LaAu2Zn2 (I4/mmm), neutral La vacancy, 25-atom cell by HSE06 => density of states within about 0.4 eV of the Fermi energy 0.466 states/eV per atom
Ru3Ti2Sb2 (R3m, no. 160), (11-20) face, d_slab = 4.4 Å by PBEsol => electron affinity χ 4.10 eV
ZnCuOS (P3m1, no. 156), (11-20) face, d_slab = 8.3 Å by vdW-DF2 => density of states within about 0.2 eV of the Fermi energy 0.546 states/eV per atom
Mg2NiAg (P4/mmm), neutral Ag-on-Ni antisite, 32-atom cell, from the pure elements by r²SCAN => defect formation energy -0.01 eV
CoIr2Ru3 (P-3m1, no. 164), (10-10) face, d_slab = 9.2 Å by BEEF-vdW (remark: doubtful) => work function 5.03 eV
BaSrPt (P3m1), neutral Sr vacancy, 27-atom cell, from the pure elements by r²SCAN => defect formation energy 2.49 eV
CaFeO2Cl (C2/m), (100) surface, 18.7 Å film by HSE03 (remark: not the ground state; doubtful: this k-mesh is coarse for a metal) => E_vac − E_VBM 6.73 eV
CuAu (Pm-3m, no. 221) by rev-vdW-DF2 => density of states within about 0.2 eV of the Fermi energy 0.305 states/eV per atom, average electron speed at the Fermi level 10.90 10⁵ m/s